Within DFT (r2SCAN), PtRhTiV (space group Pmmm, No. 47) is found to have an electronic DOS in a window of about ±0.4 eV centered on the Fermi energy of 1.052 states/eV per atom, a maximum zone-centre phonon frequency ω_max of the modelled cell of 289.4 cm-1 and a mixing enthalpy with respect to P4/mmm V2RhPt and P4/mmm Ti2RhPt of 27.15 meV/atom. Ca2CoNiP4Pd2 (space group C222, No. 21) was studied in r²SCAN+rVV10, where its electronic DOS in a window of about ±0.4 eV centered on the Fermi energy equals 0.441 states/eV per atom, its spin polarization around the Fermi energy equals -16.95 %, its maximum atom-resolved spin moment equals 1.370 μB and its mixing enthalpy with respect to I-4m2 CaPdNiP2 and I-4m2 CaPdCoP2 equals 4.438 meV/atom. Within WC, Y6NiPdAg4 (space group C2/m) is found to have an electronic DOS in a window of about ±0.4 eV centered on the Fermi energy of 0.733 states/eV per atom. Within WC, Al9CuRu2 (space group P-3m1, No. 164) is found to have an electronic DOS in a window of about ±0.4 eV centered on the Fermi energy of 0.355 states/eV per atom.